DFT results

* Pb7Bi4Se13 in C2/m, ε_[100] = -0.5%, uniaxial: PET-OMAD-S (machine-learned potential) energy relative to the unstrained cell 0.077 meV/atom, uniaxial stress, positive in tension -0.171 GPa
* Sc2Ge2Te5 in P-3m1, uniaxial strain ∥ [0001]: -3.6%, transverse dimensions constant: rev-vdW-DF2 energy relative to the unstrained cell 7.529 meV/atom, uniaxial stress, positive in tension -2.463 GPa
* SnSi4C5 in R3m, ε_biax = +0.5% in the (0001) plane: SevenNet-l3i5 (machine-learned potential) energy relative to the unstrained cell 0.863 meV/atom, mean in-plane stress, positive in tension 2.396 GPa
* Ga3AlAs4 in Pmm2, ε_[100] = +1%, uniaxial: PET-OMAD-S (machine-learned potential) energy relative to the unstrained cell 0.619 meV/atom, uniaxial stress, positive in tension 0.912 GPa
* InGa3Al2P6 in Cm, ε_biax = +2.4% in the (100) plane: GFN1-xTB (tight binding) energy relative to the unstrained cell 11.23 meV/atom, mean in-plane stress, positive in tension 3.217 GPa
* CuPt-type InGaP2, ε_biax = -1.5% in the (0001) plane: MACE-MPA-0 (machine-learned potential) energy relative to the unstrained cell 4.869 meV/atom, mean in-plane stress, positive in tension -2.199 GPa
* CoNiSi4 in R-3m, +3% biaxial strain in the (10-10) plane, other dimensions held: PET-MAD-S 1.6 (machine-learned potential) energy relative to the unstrained cell 23.37 meV/atom, mean in-plane stress, positive in tension 9.517 GPa
* ScVAlC in P-6m2, ε_[11-20] = -1%, uniaxial: PET-OMat-S (machine-learned potential) energy relative to the unstrained cell 0.827 meV/atom, uniaxial stress, positive in tension -1.813 GPa
* GeSiN2O in Cc, ε_biax = -3% in the (010) plane: PET-OMAD-S (machine-learned potential) energy relative to the unstrained cell 18.13 meV/atom, mean in-plane stress, positive in tension -7.564 GPa
* zeta phase FeZn13, +2% (001) biaxial strain, out-of-plane dimension fixed: PBE (remark: doubtful) energy relative to the unstrained cell 5.918 meV/atom
* Hf3Se5Te, nanosheet, ε_biax = +1.2% in plane: MACE-MPA-0 (machine-learned potential) energy relative to the unstrained cell 2.617 meV/atom, mean in-plane stress, positive in tension 0.807 N/m
* body-centered tetragonal Sn in I4/mmm, ε_biax = -1.2% in the (110) plane: r²SCAN (remark: doubtful) energy relative to the unstrained cell 1.011 meV/atom
* KTaO3 in Pm-3m, -3% biaxial strain in the (001) plane, other dimensions held: PET-OMat-S (machine-learned potential) energy relative to the unstrained cell 39.49 meV/atom, mean in-plane stress, positive in tension -17.59 GPa
* AgInSeTe in I212121, -0.8% biaxial strain in the (001) plane: PBE energy relative to the unstrained cell 0.490 meV/atom, mean in-plane stress, positive in tension -0.293 GPa
* YSc2N3 in P-3m1, ε_[1-100] = +0.8%, uniaxial: PBEsol energy relative to the unstrained cell 0.849 meV/atom, uniaxial stress, positive in tension 2.756 GPa
* CoPt3Cu3 in Imm2, +2.25% (001) biaxial strain, out-of-plane dimension fixed: EAM (force field) energy relative to the unstrained cell 14.81 meV/atom, mean in-plane stress, positive in tension 7.853 GPa
* zinc-blende SiSn, uniaxial strain ∥ [111]: +2%, transverse dimensions constant: PBE energy relative to the unstrained cell 3.948 meV/atom, uniaxial stress, positive in tension 2.240 GPa
* Ti6AlSiC4 in P-6m2, ε_biax = -2.25% in the (0001) plane: PBEsol (remark: doubtful) energy relative to the unstrained cell 16.82 meV/atom
* m-ZrO2, ε_biax = -1.5% in the (001) plane: rigid-ion Morse (force field) energy relative to the unstrained cell 8.973 meV/atom, mean in-plane stress, positive in tension -7.940 GPa
* α-quartz SiO2 in P3221, ε_biax = +1% in the (0001) plane: Vashishta (force field) energy relative to the unstrained cell 0.573 meV/atom, mean in-plane stress, positive in tension 0.730 GPa
* ZrTi3O8 in Cm, ε_biax = -3% in the (100) plane: GFN1-xTB (tight binding) energy relative to the unstrained cell 14.01 meV/atom, mean in-plane stress, positive in tension -6.741 GPa
* TiCu in P-6m2, ε_biax = -1.6% in the (0001) plane: MACE-MPA-0 (machine-learned potential) energy relative to the unstrained cell 5.141 meV/atom, mean in-plane stress, positive in tension -3.713 GPa
* Sr2ZrTiO6 in I4/m, uniaxial strain ∥ [110]: -2.25%, transverse dimensions constant: PET-MAD-S 1.6+D3(BJ) (machine-learned potential) energy relative to the unstrained cell 6.410 meV/atom, uniaxial stress, positive in tension -7.345 GPa
* D022 TiAl3 in I4/mmm, ε_biax = -3% in the (001) plane: EAM (force field) (remark: doubtful: it relaxed to a cell whose proportions differ from the given one's by over 8%) energy relative to the unstrained cell 17.03 meV/atom, mean in-plane stress, positive in tension -5.811 GPa